First-principles data

Calculations on InSr5Ge2 [Fmmm] with PBEsol yield a DOS within ~0.4 eV of EF of 0.758 states/eV per atom. With r²SCAN+SOC, we obtain for HfTiMoSi6 [P2] a DOS within ~0.4 eV of EF of 0.270 states/eV per atom. With r²SCAN+rVV10, we obtain for a (110) slab of Au2MnMg [Fm-3m] (6.8 Å thick layer) (remark: doubtful: it includes the strain energy of another functional's geometry) a surface energy γ of 1.23 J/m². With HSE06, we obtain for the Vac_Ni^{×} defect (site 1 of 3) in Ni4Y2Ge3Si [P-4m2] (vs. pure elements, 30 atoms/cell) (remark: doubtful: it includes the strain energy of another functional's geometry) a formation enthalpy of 1.35 eV. Calculations on RhLa2CaBa [P2/m] with HISS yield a DOS within ~0.4 eV of EF of 0.750 states/eV per atom. With r²SCAN, we obtain for the Co_Rh^{×} defect in Co3Rh3MoTa [P-6m2] (24-atom simulation cell) a DOS within ~0.4 eV of EF of 0.716 states/eV per atom, a degree of spin polarisation around EF of -27.79 % and a highest spin moment of any atom of 1.367 μB. With HSE06, we obtain for the (010) surface of CaNi2In2 [C2/m] (7.9 Å film) a vacuum work function of 3.77 eV. Calculations on Sc5Sb4Te [I4/m] with r²SCAN yield a mass per unit volume of 5.458 g/cc, a ⟨dNN⟩ of 2.914 Å, a lattice parameter a of 9.313 Å, a cell length c of 5.889 Å and an average distance d_avg from Sb to the 6 nearest atoms of 2.936 Å. With HSE06, we obtain for In substituting for Mn in MnFe3Se4 [P-42m] (1 in 4) a total spin moment ms of the cell of 2 μB and a highest spin moment of any atom of 3.810 μB. With HSE06, we obtain for Ta2Hf2Mo3ZrC4N4 [C2/m] a computed bandgap energy of 0.00 eV. With LDA, we obtain for Ti3Nb3Rh4Cu4Al2 [Fmm2] (remark: doubtful: it includes the strain energy of another functional's geometry) an excess enthalpy over a mechanical mixture of Pmm2 Ti3Rh2Cu2Al and Pmm2 Nb3Rh2Cu2Al of -5.411 meV per atom. Calculations on La5Cu4Zn [P4/mmm] with r²SCAN yield a mean atomic volume of 24.7 Å³/atom.